r²SCAN+D3(BJ) run on Zr2HfSTe5 (Cm, No. 8) finished: shortest distance from Te to its first shell of neighbours = 2.865 Å, longest distance from Te to its first shell of neighbours = 2.929 Å